When C on O's site with added F near the interface of amorphous SiO2 on amorphous InGaZnO4 (model 2) (2.0 Å into the amorphous InGaZnO4 from interface 1) is calculated with HISS (remark: one site in one model; includes a wider rearrangement of the stack; not checked against measurements), the energy gain on capture of a free F atom (positive if bound) without change of the charge state +1 is 3.97 eV and the binding energy of F relative to a free F atom (positive if bound), Fermi level at the CBM of amorphous InGaZnO₄ is 3.83 eV.
When near-interface Al_Ga plus F in an a-Al₂O₃/a-InGaZnO₄ stack (2.2 Å into the amorphous InGaZnO4 from interface 1) is calculated with HSE06 (remark: one site in one model; includes a wider rearrangement of the stack; an unsure charge correction; not checked against measurements), the E_bind of F (isolated-atom reference, positive = stable against loss of the atom), E_F at mid-gap of amorphous InGaZnO₄ is 2.33 eV.
When a Ga dangling bond (backed by three N) with added F near the interface of Al2O3 on Al0.25Ga0.75N(0001) (0.8 Å into the Al0.25Ga0.75N from interface 1, the Ga face, (0001), of Al0.25Ga0.75N against Al2O3) is calculated with r2SCAN (remark: one site in one model; the site was built around H, so may be tight; a lower structure may be missing; the passivant also bonds to other atoms; not checked against measurements), the energy gain on capture of a free F atom (positive if bound) without change of the charge state 0 is 5.65 eV, the energy released on binding a free F atom when E_F lies at the top of the Al₀.₂₅Ga₀.₇₅N valence band is 3.35 eV, the binding energy relative to an isolated F atom with the Fermi level at midgap of Al₀.₂₅Ga₀.₇₅N (positive = bound) is 4.80 eV and the F binding energy E_b (free-atom reference, positive if bound, E_F at the Al₀.₂₅Ga₀.₇₅N CBM) is 5.58 eV.
When a Si dangling bond (backed by three Si, a centre of the Pb family) with added F near the interface of Si₄O₅N₂ on Si(001) (0.9 Å into the Si from interface 1) is calculated with r2SCAN (remark: one site in one model; the site was built around H, so may be tight; a lower structure may be missing; not checked against measurements), the energy gain on capture of a free F atom (positive if bound) without change of the charge state 0 is 5.28 eV, the E_bind (isolated F atom reference, E_F = E_VBM(Si), > 0 if bound) is 5.28 eV, the F binding energy with respect to the isolated atom, Fermi energy at the centre of the Si band gap (positive if binding is favourable) is 5.28 eV and the binding energy E_b with respect to a free F atom (E_F at the Si CBM, E_b > 0 if bound) is 5.28 eV.
We ran HSE06 on defect complex of an oxygen vacancy and an added fluorine atom near the a-HfO₂/a-InGa₃Zn₂O₈ heterointerface (0.7 Å into the amorphous InGa3Zn2O8 from interface 1) (remark: one site in one model; includes a wider rearrangement of the stack; not checked against measurements) and found that its energy gain on capture of a free F atom (positive if bound) without change of the charge state +1 is 5.40 eV.
When DB_Ge (Ge2O back-bond configuration) with added F near the GeO₂/Ge(001) interface (0.8 Å into the Ge from interface 1) is calculated with HSE06 (remark: one site in one model; the site was built around H, so may be tight; a lower structure may be missing; not checked against measurements), the energy gain on capture of a free F atom (positive if bound) without change of the charge state 0 is 4.52 eV, the E_bind (isolated F atom reference, E_F = E_VBM(Ge), > 0 if bound) is 4.52 eV, the F binding energy with respect to the isolated atom, Fermi energy at the centre of the Ge band gap (positive if binding is favourable) is 4.44 eV and the binding energy E_b with respect to a free F atom (E_F at the Ge CBM, E_b > 0 if bound) is 4.10 eV.
When a Si dangling bond (backed by three O) with added F near the interface of SiO2 on Si0.75Ge0.25(110) strained to Si (4.3 Å into the amorphous SiO2 from interface 2) is calculated with r2SCAN (remark: one site in one model; the site was built around H, so may be tight; a lower structure may be missing; not checked against measurements), the energy gain on capture of a free F atom (positive if bound) without change of the charge state 0 is 7.04 eV, the energy released on binding a free F atom when E_F lies at the top of the Si₀.₇₅Ge₀.₂₅ valence band is 6.75 eV, the binding energy relative to an isolated F atom with the Fermi level at midgap of Si₀.₇₅Ge₀.₂₅ (positive = bound) is 7.02 eV and the F binding energy E_b (free-atom reference, positive if bound, E_F at the Si₀.₇₅Ge₀.₂₅ CBM) is 7.04 eV.
We ran HISS on a regular Si-Si bond with added F near the interface of SiO2 on Si(001) (0.2 Å into the amorphous SiO2 from interface 2) (remark: one site in one model; not checked against measurements) and found that its E_bind (isolated F atom reference, E_F = E_VBM(Si), > 0 if bound) is 4.38 eV and its F binding energy with respect to the isolated atom, Fermi energy at the centre of the Si band gap (positive if binding is favourable) is 3.67 eV.
We ran HISS on a Ga dangling bond (backed by three N) with added F near the interface of SiO2 on the polar faces of GaN (0.7 Å into the GaN from interface 1, the Ga face, (0001), of GaN against SiO2) (remark: one site in one model; the site was built around H, so may be tight; a lower structure may be missing; not checked against measurements) and found that its energy gain on capture of a free F atom (positive if bound) without change of the charge state 0 is 5.39 eV, its energy released on binding a free F atom when E_F lies at the top of the GaN valence band is 1.91 eV, its binding energy relative to an isolated F atom with the Fermi level at midgap of GaN (positive = bound) is 3.94 eV and its F binding energy E_b (free-atom reference, positive if bound, E_F at the GaN CBM) is 5.39 eV.
We ran HISS on defect complex of an oxygen vacancy and an added fluorine atom near the a-HfO₂/a-In₃GaZn₂O₈ heterointerface (1.2 Å into the amorphous In3GaZn2O8 from interface 1) (remark: one site in one model; the defect moves or rebonds away from this site; a lower structure may be missing; not checked against measurements) and found that its energy released on binding a free F atom, with the Fermi level at the valence-band maximum of amorphous In₃GaZn₂O₈ is 2.25 eV and its E_bind of F (isolated-atom reference, positive = stable against loss of the atom), E_F at mid-gap of amorphous In₃GaZn₂O₈ is 3.85 eV.
We ran HISS on an O vacancy with added F near the interface of amorphous HfO2 on amorphous In2O3 (0.6 Å into the amorphous In2O3 from interface 1) (remark: one site in one model; not checked against measurements) and found that its energy gain on capture of a free F atom (positive if bound) without change of the charge state +1 is 5.69 eV and its binding energy of F relative to a free F atom (positive if bound), Fermi level at the CBM of amorphous In₂O₃ is 5.17 eV.
We ran HISS on an O vacancy with added F near the interface of amorphous HfO2 on amorphous InGaZnO4 (2.4 Å into the amorphous InGaZnO4 from interface 1) (remark: one site in one model; includes a wider rearrangement of the stack; not checked against measurements) and found that its energy gain on capture of a free F atom (positive if bound) without change of the charge state +1 is 5.82 eV.